Computed values

r²SCAN gives BPrS3 in Pna21 a Pr 5d orbital occupancy per atom of 1.7, a B 2p orbital occupancy per atom of 2.2, a S 3p orbital occupancy per atom of 4.5 and a band center ε_3p − E_VBM of occupied S states of -2.21 eV.
r2SCAN+rVV10 gives IrS3Sn in P21/m a Sn 5s orbital occupancy per atom of 1.6, a barycentre of the filled part of the Sn 5s band referenced to the Fermi energy of -6.54 eV, a Sn 5p orbital occupancy per atom of 1.9, an Ir 5d orbital occupancy per atom of 7.6, a barycentre of the filled part of the Ir 5d band referenced to the Fermi energy of -3.07 eV and a S 3p orbital occupancy per atom of 4.4.
r²SCAN predicts that Ti8MoAl2 in C2/m has a Ti 3d orbital occupancy per atom of 2.9, a barycentre of the filled part of the Ti 3d band referenced to the Fermi energy of -1.24 eV, a Mo 4d orbital occupancy per atom of 5.5, a barycentre of the filled part of the Mo 4d band referenced to the Fermi energy of -1.68 eV, an Al 3p orbital occupancy per atom of 2.7 and a barycentre of the filled part of the Al 3p band referenced to the Fermi energy of -2.36 eV.
r2SCAN+rVV10 gives CuIn2NaTe4 in I-4 a Cu 3d orbital occupancy per atom of 9.8, a band center ε_3d − E_VBM of occupied Cu states of -1.74 eV, an In 5s orbital occupancy per atom of 1.1, a band center ε_5s − E_VBM of occupied In states of -6.06 eV, an In 5p orbital occupancy per atom of 1.7 and a Te 5s orbital occupancy per atom of 1.7.
r2SCAN+U predicts that Ag2NiPO4 in Pmn21 has an Ag 4d orbital occupancy per atom of 9.9, a barycentre of the filled part of the Ag 4d band referenced to the Fermi energy of -3.74 eV, a Ni 3d orbital occupancy per atom of 8.2, a barycentre of the filled part of the Ni 3d band referenced to the Fermi energy of -4.72 eV, a P 3p orbital occupancy per atom of 1.0 and a barycentre of the filled part of the P 3p band referenced to the Fermi energy of -7.49 eV.
r²SCAN gives CrLaN3 in C2/c a N 2p orbital occupancy per atom of 3.8 and a band center ε_2p − E_VBM of occupied N states of -2.24 eV.
r²SCAN gives Cu5Ga2Ni in P4/mmm a Ni 3d orbital occupancy per atom of 9.0, a barycentre of the filled part of the Ni 3d band referenced to the Fermi energy of -1.63 eV, a Cu 3d orbital occupancy per atom of 9.7, a barycentre of the filled part of the Cu 3d band referenced to the Fermi energy of -3.40 eV, a Ga 4s orbital occupancy per atom of 1.3 and a barycentre of the filled part of the Ga 4s band referenced to the Fermi energy of -7.39 eV.
r²SCAN gives Ga3La2MgRh4 in P-4m2 a La 5d orbital occupancy per atom of 2.0, a barycentre of the filled part of the La 5d band referenced to the Fermi energy of -2.64 eV, a La 4f orbital occupancy per atom of 0.2, a barycentre of the filled part of the La 4f band referenced to the Fermi energy of -1.84 eV, a Rh 4d orbital occupancy per atom of 8.5 and a barycentre of the filled part of the Rh 4d band referenced to the Fermi energy of -2.38 eV.
r²SCAN gives AuBa3Ge2In3 in P-62m a Ba 5p orbital occupancy per atom of 6.0, a barycentre of the filled part of the Ba 5p band referenced to the Fermi energy of -13.44 eV, an Au 5d orbital occupancy per atom of 9.7, a barycentre of the filled part of the Au 5d band referenced to the Fermi energy of -4.37 eV, an In 5s orbital occupancy per atom of 1.4 and a barycentre of the filled part of the In 5s band referenced to the Fermi energy of -5.06 eV.
r2SCAN+rVV10 gives C3H4LiN7O in P-1 a C 2p orbital occupancy per atom of 2.4, a band center ε_2p − E_VBM of occupied C states of -5.63 eV, an O 2p orbital occupancy per atom of 5.1, a band center ε_2p − E_VBM of occupied O states of -3.66 eV, a N 2p orbital occupancy per atom of 3.4 and a band center ε_2p − E_VBM of occupied N states of -4.03 eV.
r2SCAN+rVV10 gives C2H13NO12Se2U in P-1 a U 5f orbital occupancy per atom of 2.6, a band center ε_5f − E_VBM of occupied U states of -1.32 eV, a C 2p orbital occupancy per atom of 3.1, a band center ε_2p − E_VBM of occupied C states of -3.16 eV, an O 2p orbital occupancy per atom of 4.8 and a band center ε_2p − E_VBM of occupied O states of -2.41 eV.
r²SCAN gives Ir2Ni5Zn in Fmm2 a Ni 3d orbital occupancy per atom of 8.8, a barycentre of the filled part of the Ni 3d band referenced to the Fermi energy of -2.12 eV, an Ir 5d orbital occupancy per atom of 8.1, a barycentre of the filled part of the Ir 5d band referenced to the Fermi energy of -3.67 eV, a Zn 3d orbital occupancy per atom of 10 and a barycentre of the filled part of the Zn 3d band referenced to the Fermi energy of -7.45 eV.
r2SCAN+rVV10 gives BrPoY in Pmmn an Y 4d orbital occupancy per atom of 1.8, a Po 6p orbital occupancy per atom of 4.5, a band center ε_6p − E_VBM of occupied Po states of -2.00 eV, a Br 4p orbital occupancy per atom of 5.4 and a band center ε_4p − E_VBM of occupied Br states of -3.72 eV.
r²SCAN predicts that Co2Sb2ScV in Pmn21 has a Sb 5s orbital occupancy per atom of 1.5, a band center ε_5s − E_VBM of occupied Sb states of -10.01 eV, a Sb 5p orbital occupancy per atom of 3.8 and a band center ε_5p − E_VBM of occupied Sb states of -3.49 eV.
r2SCAN+rVV10 predicts that BiSbTh in P4/nmm has a Th 6d orbital occupancy per atom of 2.7, a Th 5f orbital occupancy per atom of 0.5, a barycentre of the filled part of the Th 5f band referenced to the Fermi energy of -1.22 eV, a Bi 6s orbital occupancy per atom of 1.7, a barycentre of the filled part of the Bi 6s band referenced to the Fermi energy of -10.94 eV and a Bi 6p orbital occupancy per atom of 3.2.
r²SCAN predicts that FeMn3N in Pm-3m has a Mn 3d orbital occupancy per atom of 5.6, a barycentre of the filled part of the Mn 3d band referenced to the Fermi energy of -2.83 eV, a Fe 3d orbital occupancy per atom of 6.7, a barycentre of the filled part of the Fe 3d band referenced to the Fermi energy of -2.76 eV, a N 2p orbital occupancy per atom of 4.4 and a barycentre of the filled part of the N 2p band referenced to the Fermi energy of -6.39 eV.